Within r2SCAN, N on C's site next to N on C's site in 4H-SiC in P63mc (in its lowest form at each charge) (remark: the pair may not be bound; not checked against measurements) is found to have a lowest principal value of the defect elastic dipole, q = +1, Fermi energy at the valence-band maximum (expansion positive) of -12.2 eV, a second-largest principal value of the elastic dipole tensor Pij at q = +1 with the Fermi level at the valence band edge (positive sign for expansion) of -6.4 eV and a largest principal value of the elastic dipole tensor in charge state +1 with the Fermi level at the VBM (positive for lattice expansion) of 0.4 eV.
Within r2SCAN, a Zn atom (bonded to 4 O at 1.90 to 2.05 Å) in amorphous In-Zn oxide (In:Zn = 2:1) (defect-free, quenched sample 7) (remark: such values missed their lab check; a learned potential made the glass) is found to have a ⁶⁷Zn NMR quadrupolar coupling parameter C_Q of 34.1 MHz and an asymmetry parameter of the nuclear quadrupole interaction of 0.39.
The reaction Al-O + NH3 → Al-NH2 + H-O of one molecule with one Al-O bond in a-Al₃O₃N (for the bond with the lowest-energy transition state found) was studied in PBE0-D3(BJ) on r²SCAN+rVV10 geometries (remark: barely checked against measurements; a learned potential made the glass; probably about 0.2 eV too low, to judge by coupled cluster on molecules; the search is unsure in glasses with a metal; the attacked bond doesn't fully break; a higher saddle may lie on the way; includes the molecule's move from another atom, where it may react more easily), where its ΔE‡ relative to the molecule's lowest minimum beside the bond equals 0.55 eV.
A surface Zr atom (bonded to 7 O, and to O of the adsorbate; 1.2 Å below the adsorbate-free surface's top heavy atom) beside intact adsorbed CoCp(CO)2 on hydroxylated m-ZrO₂(-111) slab with 4.5 bridge-bonded OH per nm² of surface (adsorbate coverage of 0.75 per nm²) was studied in HSE06 ΔSCF on r²SCAN+rVV10 geometries (remark: its lab check passed, but had no case like this; its calibration, in a metal, may not carry over; less sure, as electrons probably drifted into a level that the hole pulls down; less sure for a transition metal in a compound), where its Zr 3d5/2 core ionization energy (relative to the vacuum level of the surface with no adsorbate, calibrated using one experimental peak) equals 186.66 eV.
an extra W atom in phosphosilicate glass with one P to eight Si (averaged over the lowest-energy site in each cell) was studied in r²SCAN+rVV10 on r²SCAN geometries (remark: not checked against measurements; the glass is a bond-switching model), where its (3+/2+) defect level above the top of the valence band equals 0.63 eV, its (2+/+) defect level above the top of the valence band equals 1.09 eV and its (+/0) defect level above the top of the valence band equals 1.95 eV.
Within HSE06, wurtzite AlN with Mg on 25% of the cation sites and Hf on 25% of the cation sites, with the dopants filling whole columns along c (stress-free, Al24Mg12Hf12N48 cell, single domain) (remark: not checked against measurements) is found to have an elastic constant C11 of 292 GPa, an elastic constant C12 of 146 GPa, an elastic constant C13 of 120 GPa, an elastic constant C33 of 199 GPa and an elastic constant C44 of 108 GPa.
PtClI(CO)₂ + HI → PtI₂(CO)₂ + HCl (gas-phase protonolysis) was studied in transition-state theory with Eckart tunneling on CCSD(T)//ωB97X-D3(BJ) (remark: the same calculation in ωB97M-V missed its lab check on rates; its basis overbinds saddles with such heavy atoms, so the barrier is probably too low), where its common logarithm of the high-pressure limiting rate coefficient in cm³ molecule⁻¹ s⁻¹ at 100 °C equals -20.7, its common logarithm of the high-pressure limiting rate coefficient in cm³ molecule⁻¹ s⁻¹ at 200 °C equals -19.3, its common logarithm of the high-pressure limiting rate coefficient in cm³ molecule⁻¹ s⁻¹ at 300 °C equals -18.3 and its common logarithm of the high-pressure limiting rate coefficient in cm³ molecule⁻¹ s⁻¹ at 400 °C equals -17.6.
Within r²SCAN+rVV10, the band of the Si-Cl stretch of Cl bonded to Hf and Si (mixed with the symmetric Si-Cl stretch of Cl bonded to Si; skeletal bend at Si bonded to three Cl and O; one mode per cell) at the reacting site after the step SiCl4 → SiCl3* + Cl* on adsorbate-free (-111) face of monoclinic-phase HfO₂ (cell area 1.3 nm²) (remark: not checked against measurements; the product may have lower forms) is found to have a per-cell infrared absorption intensity for light polarized normal to the surface of 0.4 km/mol.